r2SCAN+rVV10 predicts that the ligand transfer F* + Zn(CH3)2 → CH3* + ZnF(CH3), which hands CH3 to a top In atom (originally bonded to 6 F) on (01-12) InF3 surface (cell area 1.17 nm²) (remark: the saddle may be that of another motion) has a q_TS(F) of the reacting atom (Bader) of -0.77 e, a q_TS(Zn) of the reacting atom (Bader) of 0.98 e and a q_TS(C) of the reacting atom (Bader) of -0.51 e.

r2SCAN+rVV10 predicts that the ligand transfer F* + SiHCl(CH3)2 → Cl* + SiHF(CH3)2, which hands Cl to a top Ga atom (originally bonded to 5 F) on GaF3 in the amorphous phase (cell area 1.39 nm²) (remark: one site of one small amorphous model) has a q_TS(F) of the reacting atom (Bader) of -0.80 e, a q_TS(Ga) of the reacting atom (Bader) of 2.13 e, a q_TS(Si) of the reacting atom (Bader) of 2.90 e and a q_TS(Cl) of the reacting atom (Bader) of -0.61 e.